Computed values

- rhombohedral Ni3VTi2 in R-3m: LDA ΔE_f -0.32 eV atom⁻¹
- tetragonal Fe2Ca3O4Cl2 in I4/mmm: PBEsol ΔE_f -2.17 eV atom⁻¹
- Sc2Mn3Fe in P63/mmc: LDA (remark: doubtful: it includes the strain energy of another functional's geometry) ΔE_f -0.24 eV atom⁻¹
- cubic SnRh7 in Fm-3m: OFR2 (remark: doubtful: it includes the strain energy of another functional's geometry) ΔE_f -0.12 eV atom⁻¹
- orthorhombic ZnPb2MgTe4 in Pmm2: PET-OMAD-S (machine-learned potential) ΔE_f -0.30 eV atom⁻¹
- tetragonal ZnPtCoTi in I-4m2: PBEsol ΔE_f -0.57 eV atom⁻¹
- orthorhombic SiI3At in Pmn2_1: r²SCAN+D3(BJ) ΔE_f -0.64 eV atom⁻¹
- rhombohedral CuAuCl6 in R-3: r²SCAN+D3(BJ) (remark: doubtful: it includes the strain energy of another functional's geometry) ΔE_f -0.39 eV atom⁻¹